{"compound": "Be3WN4", "space_group": "P-43m, cubic", "method": "derived from a search for surface states (r2SCAN)", "remark": "may differ on a face or cut of like energy; a learned potential puts a cut that couldn't be used 0.51 J/m² lower", "semilocal Eg(surface)/Eg(bulk) [%]": 69}
{"compound": "K2ZnZrSe3S", "space_group": "Cm", "method": "DD-r2SCANH with spin-orbit coupling", "computed energy band gap [eV]": 1.70}
{"compound": "CoNi3Pt2", "space_group": "C2/m", "method": "DFT (r2SCAN)", "V/N [Å³ per atom]": 12.5}
{"compound": "Lu3SeS", "space_group": "P4/nmm", "method": "r2SCAN+D4", "remark": "the magnetic order is undecided", "maximum on-site magnetic moment [μB]": 0.08, "saturation magnetisation μ_0M_s [T]": 0.04, "absolute spin polarisation at the Fermi level [%]": 16}
{"compound": "(AsH3)(H2S)7(As4S4)4", "space_group": "P1", "method": "hybrid DFT (HSE06)", "computed minimum direct band gap [eV]": 2.82}
{"compound": "TiFeCo2", "space_group": "P4/mmm, tetragonal", "method": "DFT (r2SCAN)", "V/N [Å³ per atom]": 12.4}
{"compound": "Ca3Fe2Si3O12", "space_group": "Ia-3d, cubic", "measured": "shear modulus = 90 GPa (andradite garnet)", "method": "r2SCAN+U", "shear modulus μ [GPa]": 88, "modulus of elasticity [GPa]": 222}
{"compound": "Li2Ca6Mg3ZrS12", "space_group": "C2/m", "method": "DFT (r2SCAN)", "electronic part of the relative permittivity at the r²SCAN level": 5.20}
{"compound": "BiAs3O6", "space_group": "P21212", "method": "r2SCAN+rVV10", "E_f [eV per atom]": -1.27}
{"compound": "Ca15Hf2Ti13Tc2O48 (20-1)", "space_group": "P1, triclinic", "method": "DFT (r2SCAN)", "surface energy σ [J m-2]": 1.19}
{"compound": "Cs3InO3 (001)", "space_group": "Cmce, orthorhombic", "method": "DFT (r2SCAN)", "remark": "on (001), with the saddle 0.10 eV below the gas", "Ea(H2(g) dissociative adsorption, r2SCAN) [eV]": 0}
{"compound": "LuYCl6 (01-12)", "space_group": "R-3, rhombohedral", "system": "sites: 1", "method": "the study of adsorption in the RPA (on RPBE's orbitals and r2SCAN's structures)", "E_ads^RPA(CO) [eV]": -0.52}